## MgO(100) on InPS4(100)
r2SCAN+rVV10 results
work of separation: 0.196 J/m²
smallest cross-interface atomic separation: 2.92 angstrom
interface dipole potential: 0.0446 eV

## NaCl(110) on P(010)
r2SCAN+rVV10 results
work of separation: 0.252 J/m²
smallest cross-interface atomic separation: 3.19 angstrom
interface dipole potential: 0.0978 eV